Calculated properties

According to r²SCAN+D3(BJ)-ATM, a Ga_Cd center in Cu2CdSiS2Se2 (No. 5) (1 in every 4 substituted) (remark: doubtful) has a total magnetic moment per cell of 0.111 μ_B and a largest local spin magnetic moment μ_spin of 0.026 μ_B.
According to sX-LDA, a Li_i× center in TlHgInCl6 (No. 149) (27 atoms/cell) (remark: doubtful) has a total magnetic moment per cell of 1 μ_B and a largest local spin magnetic moment μ_spin of 0.154 μ_B.
According to PBEsol, Ni substituting for Nb in KNbO3 (P4mm) (25% Ni) (remark: doubtful: the moment doesn't fit the electron count, so bands are partly filled on this k-mesh) has a total magnetic moment per cell of 0.628 μ_B and a largest local spin magnetic moment μ_spin of 0.062 μ_B.
According to PBEsol, a neutral Bi vacancy in BaBiBO4 (C2/m) (42-atom cell) has a total magnetic moment per cell of 1 μ_B and a largest local spin magnetic moment μ_spin of 0.271 μ_B.
At the PBEsol level, a V_K× center (next to 4 K and 6 Tl) in KTl (No. 64) (24 atoms/cell) (remark: doubtful: the moment doesn't fit the electron count, so bands are partly filled on this k-mesh) shows a total magnetic moment per cell of 0.722 μ_B and a largest local spin magnetic moment μ_spin of 0.051 μ_B.
At the PBEsol level, a Ta_V center in VP2O7 (No. 15) (1 in every 4 substituted) shows a total magnetic moment per cell of 4 μ_B and a largest local spin magnetic moment μ_spin of 1.225 μ_B.
At the r²SCAN level, a Si_Bi center in Ba2LuBiO6 (No. 12) (1 in every 4 substituted) shows a total magnetic moment per cell of 1 μ_B and a largest local spin magnetic moment μ_spin of 0.203 μ_B.
According to PBEsol, a Pt_Li center in Li4Ca2MgSi2N6 (No. 12) (1 in every 12 substituted) has a total magnetic moment per cell of 1 μ_B and a largest local spin magnetic moment μ_spin of 0.254 μ_B.
At the r²SCAN+D3(BJ)-ATM level, a N_O center (next to 2 Cd and 2 Zn) in CdZn4O5 (No. 44) (1 in every 15 substituted) shows a total magnetic moment per cell of 1 μ_B and a largest local spin magnetic moment μ_spin of 0.599 μ_B.
At the r²SCAN+D3(BJ) level, a F_O center (2-fold site) in CuSO3 (No. 12) (1 in every 18 substituted) (remark: doubtful) shows a total magnetic moment per cell of 1.058 μ_B.
At the r²SCAN level, a Ti_V center in alpha-zinc orthovanadate (1 in every 4 substituted) (remark: doubtful: the moment doesn't fit the electron count, so bands are partly filled on this k-mesh) shows a total magnetic moment per cell of 0.891 μ_B and a largest local spin magnetic moment μ_spin of 0.114 μ_B.
According to r²SCAN, a Mn_Cr center in CrVMoO7 (No. 2) (1 in every 4 substituted) has a total magnetic moment per cell of 13 μ_B and a largest local spin magnetic moment μ_spin of 3.364 μ_B.